Simulation summary

LAK on r²SCAN geometries gives an O atom (bonded to 3 In and 1 Ga; 3.16 Å from the defect) at interstitial H (charge +1; as a hydroxyl; nearest metals Zn at 2.3 Å, In at 2.4 Å, Ga at 2.6 Å, In at 2.6 Å and Ga at 2.8 Å) in amorphous In-Ga-Zn oxide (In:Ga:Zn = 1:2:1) (remark: such values missed their lab check; a learned potential made the glass) a C_Q (e²qQ/h) of ¹⁷O of -2.06 MHz.

HSE06 on r²SCAN geometries predicts that an O atom (bonded to 3 In; 3.02 Å from the defect) at interstitial H (charge -1; as a hydroxyl; nearest metals In at 2.7 Å, In at 2.8 Å, In at 2.9 Å, In at 3.2 Å and In at 3.7 Å) in a-In2O3 (remark: such values missed their lab check; a learned potential made the glass; metals trap two of the electrons, and in HSE06 such forms are almost never as stable as charge +1) has a C_Q (e²qQ/h) of ¹⁷O of 6.58 MHz.

LAK on r²SCAN geometries gives an O atom (bonded to 3 Ga; 2.69 Å from the defect) at an O vacancy holding one H (charge +1; as H on metal; the missing O was bonded to 2 Ga; nearest metals Ga at 1.8 Å, Ga at 2.0 Å, Ga at 2.7 Å, In at 3.3 Å and In at 3.6 Å) in amorphous indium-gallium oxide (1:2 In:Ga) (remark: such values missed their lab check; a learned potential made the glass) a C_Q (e²qQ/h) of ¹⁷O of 5.67 MHz.

LAK on r²SCAN geometries gives an O atom (bonded to 2 In and 1 Zn; 2.86 Å from the defect) at interstitial H (charge +1; as a hydroxyl; nearest metals Zn at 2.5 Å, In at 2.7 Å, Zn at 3.0 Å, Zn at 3.1 Å and Ga at 3.4 Å) in a-InGaZnO4 (low density, 5.24 g/cc) (remark: such values missed their lab check; a learned potential made the glass; includes a lasting rearrangement of the glass) a C_Q (e²qQ/h) of ¹⁷O of 3.56 MHz.

LAK on r²SCAN geometries predicts that an O atom (bonded to 1 Ga and 2 Zn at 1.84 to 1.97 Å) in amorphous mixed oxide of indium, gallium and zinc in the atomic proportions 3:2:1 (defect-free quenched configuration #8) (remark: such values missed their lab check; a learned potential made the glass) has a C_Q (e²qQ/h) of ¹⁷O of -4.24 MHz.

HSE06 on r²SCAN geometries predicts that an O atom (bonded to 3 In; 3.21 Å from the defect) at an O vacancy (charge 0; the missing O was bonded to 2 In and 2 Zn; nearest metals In at 1.6 Å, Zn at 1.8 Å, In at 2.3 Å, Zn at 2.5 Å and Zn at 3.4 Å) in amorphous In-Ga-Zn oxide (In:Ga:Zn = 2:1:3) (remark: such values missed their lab check; a learned potential made the glass) has a C_Q (e²qQ/h) of ¹⁷O of 5.01 MHz.

HSE06 on r²SCAN geometries gives an O atom (bonded to 3 Ga; 2.78 Å from the defect) at an O vacancy holding one H (charge +1; as H on metal; the missing O was bonded to 3 Ga; nearest metals Ga at 1.5 Å, Ga at 1.9 Å, Ga at 3.4 Å, Ga at 3.6 Å and Ga at 3.6 Å) in amorphous indium-gallium oxide (1:5 In:Ga) (remark: such values missed their lab check; a learned potential made the glass; includes a lasting rearrangement of the glass) a C_Q (e²qQ/h) of ¹⁷O of 5.67 MHz.

DFT-r2SCAN predicts that an O atom (bonded to 2 In and 1 Ga; 2.84 Å from the defect) at an O vacancy with one H 2.7 Å away (charge -1; as H on metal; the missing O was bonded to 2 In and 1 Ga; the metals nearest to the vacant site are In at 1.5 Å, Ga at 1.7 Å, In at 2.9 Å, Zn at 3.2 Å and In at 3.3 Å) in amorphous In-Ga-Zn oxide (In:Ga:Zn = 3:1:1) (remark: such values missed their lab check; a learned potential made the glass; metals trap two of the electrons, and in HSE06 such forms are almost never as stable as charge +1; includes a lasting rearrangement of the glass) has a C_Q (e²qQ/h) of ¹⁷O of 5.95 MHz and an EFG asymmetry parameter η of 0.28.

r²SCAN with semicore states gives an O atom (bonded to 2 Ga and 1 Zn at 1.85 to 2.00 Å) (the higher in coupling of 2 such) in amorphous Ga-Zn oxide (Ga:Zn = 2:1) (defect-free, quenched sample 8) (remark: such values missed their lab check; a learned potential made the glass) a C_Q (e²qQ/h) of ¹⁷O of 5.92 MHz.

r²SCAN with semicore states gives an O atom (bonded to 4 Zn at 1.90 to 2.05 Å) in amorphous indium-zinc oxide (1:3 In:Zn) (defect-free quenched configuration #5) (remark: such values missed their lab check; a learned potential made the glass) a C_Q (e²qQ/h) of ¹⁷O of -1.47 MHz.

LAK on r²SCAN geometries gives an O atom (bonded to 2 In and 2 Ga; 2.58 Å from the defect) at an O vacancy holding one H (charge -1; as H on metal; the missing O was bonded to 4 In; nearest metals In at 2.1 Å, In at 2.2 Å, In at 2.3 Å, In at 2.4 Å and Ga at 2.7 Å) in amorphous indium-gallium oxide (2:1 In:Ga) (remark: such values missed their lab check; a learned potential made the glass; it may ionize in a larger cell; metals trap two of the electrons, and in HSE06 such forms are almost never as stable as charge +1) a C_Q (e²qQ/h) of ¹⁷O of 3.24 MHz.

LAK on r²SCAN geometries predicts that an O atom (bonded to 2 In, 1 Ga and 1 Zn at 1.96 to 2.18 Å) in amorphous mixed oxide of indium, gallium and zinc in the atomic proportions 1:1:2 (defect-free quenched configuration #7) (remark: such values missed their lab check; a learned potential made the glass) has a C_Q (e²qQ/h) of ¹⁷O of 3.10 MHz.

r²SCAN with semicore states predicts that an O atom (bonded to 1 In, 1 Ga and 1 Zn at 1.85 to 2.07 Å) in amorphous In-Ga-Zn oxide (In:Ga:Zn = 5:1:3) (defect-free, quenched sample 6) (remark: such values missed their lab check; a learned potential made the glass) has a C_Q (e²qQ/h) of ¹⁷O of 4.07 MHz.

HSE06 on r²SCAN geometries gives an O atom (bonded to 3 In and 1 Zn; 2.50 Å from the defect) at an O vacancy with one H 2.0 Å away (charge -1; as H on metal; the missing O was bonded to 1 In, 1 Ga and 1 Zn; the metals nearest to the vacant site are Zn at 1.6 Å, Ga at 1.7 Å, In at 2.3 Å, Zn at 3.4 Å and In at 3.4 Å) in amorphous mixed oxide of indium, gallium and zinc in the atomic proportions 5:1:6 (remark: such values missed their lab check; a learned potential made the glass; it may ionize in a larger cell; metals trap two of the electrons, and in HSE06 such forms are almost never as stable as charge +1) a C_Q (e²qQ/h) of ¹⁷O of -1.49 MHz.

r²SCAN with semicore states gives an O atom (bonded to 1 In and 3 Zn at 1.94 to 2.22 Å) in amorphous In-Zn oxide (In:Zn = 1:2) (defect-free, quenched sample 7) (remark: such values missed their lab check; a learned potential made the glass) a C_Q (e²qQ/h) of ¹⁷O of 3.86 MHz.

r²SCAN with semicore states gives an O atom (bonded to 1 Ga and 3 Zn at 1.95 to 2.11 Å) in amorphous Ga-Zn oxide (Ga:Zn = 1:5) (defect-free, quenched sample 3) (remark: such values missed their lab check; a learned potential made the glass) a C_Q (e²qQ/h) of ¹⁷O of 2.00 MHz.

LAK on r²SCAN geometries gives an O atom (bonded to 3 In and 1 Zn at 1.96 to 2.44 Å) in amorphous indium-zinc oxide (2:1 In:Zn) (defect-free quenched configuration #3) (remark: such values missed their lab check; a learned potential made the glass; the sign means little, as η is near 1) a C_Q (e²qQ/h) of ¹⁷O of -3.00 MHz.

DFT-r2SCAN gives an O atom (bonded to 1 In and 2 Ga; 3.44 Å from the defect) at interstitial H (charge -1; as H on metal; nearest metals Ga at 1.6 Å, Ga at 2.1 Å, In at 3.1 Å, Ga at 3.3 Å and Ga at 3.4 Å) in amorphous mixed oxide of indium, gallium and zinc in the atomic proportions 1:4:1 (remark: such values missed their lab check; a learned potential made the glass; usually not the lowest form at this charge; includes a lasting rearrangement of the glass) a C_Q (e²qQ/h) of ¹⁷O of 5.08 MHz and an EFG asymmetry parameter η of 0.53.

DFT-r2SCAN predicts that an O atom (bonded to 2 In and 2 Zn; 2.78 Å from the defect) at an O vacancy holding one H (charge -1; as H on metal; the missing O was bonded to 1 In, 1 Ga and 2 Zn; nearest metals Zn at 1.6 Å, Ga at 1.7 Å, Zn at 2.0 Å, In at 2.6 Å and Zn at 3.2 Å) in amorphous mixed oxide of indium, gallium and zinc in the atomic proportions 4:2:3 (remark: such values missed their lab check; a learned potential made the glass; it may ionize in a larger cell; metals trap two of the electrons, and in HSE06 such forms are almost never as stable as charge +1) has a C_Q (e²qQ/h) of ¹⁷O of -3.38 MHz and an EFG asymmetry parameter η of 0.73.

r²SCAN with semicore states predicts that an O atom (bonded to 2 In and 1 Ga at 1.86 to 2.16 Å) in amorphous mixed oxide of indium, gallium and zinc in the atomic proportions 2:3:1 (defect-free quenched configuration #6) (remark: such values missed their lab check; a learned potential made the glass) has a C_Q (e²qQ/h) of ¹⁷O of 3.26 MHz.

r²SCAN with semicore states predicts that an O atom (bonded to 3 Ga at 1.84 to 1.92 Å) in a-Ga2O3 (defect-free quenched configuration #6) (remark: such values missed their lab check; a learned potential made the glass) has a C_Q (e²qQ/h) of ¹⁷O of 5.32 MHz.

HSE06 on r²SCAN geometries predicts that an O atom (bonded to 2 Ga and 1 Zn; 3.86 Å from the defect) at interstitial H (charge -1; as H on metal; nearest metals Zn at 1.6 Å, Ga at 1.7 Å, Ga at 3.0 Å, Ga at 3.1 Å and Ga at 3.6 Å) in amorphous gallium-zinc oxide (5:1 Ga:Zn) (remark: such values missed their lab check; a learned potential made the glass; usually not the lowest form at this charge) has a C_Q (e²qQ/h) of ¹⁷O of 4.11 MHz.

HSE06 on r²SCAN geometries gives an O atom (bonded to 2 Ga and 1 Zn; 3.98 Å from the defect) at an O vacancy holding one H (charge +1; as H on metal; the missing O was bonded to 2 Ga and 1 Zn; nearest metals Ga at 1.8 Å, Zn at 2.0 Å, Ga at 3.1 Å, Ga at 3.5 Å and Zn at 3.6 Å) in amorphous gallium-zinc oxide (1:1 Ga:Zn) (remark: such values missed their lab check; a learned potential made the glass) a C_Q (e²qQ/h) of ¹⁷O of 5.02 MHz.

LAK on r²SCAN geometries gives an O atom (bonded to 2 In and 2 Zn; 2.67 Å from the defect) at an O vacancy (charge 0; the missing O was bonded to 2 In, 1 Ga and 1 Zn; nearest metals Zn at 1.5 Å, Ga at 1.6 Å, In at 2.7 Å, In at 2.7 Å and Zn at 3.2 Å) in amorphous mixed oxide of indium, gallium and zinc in the atomic proportions 2:1:2 (remark: such values missed their lab check; a learned potential made the glass; the sign means little, as η is near 1) a C_Q (e²qQ/h) of ¹⁷O of -1.46 MHz.